DFT results

* bcc W(110) with one adsorbed W atom per cell, 114 Å² surface cell: DFT (r2SCAN) average length of the W–W bonds joining the added atoms to the substrate 2.61 Å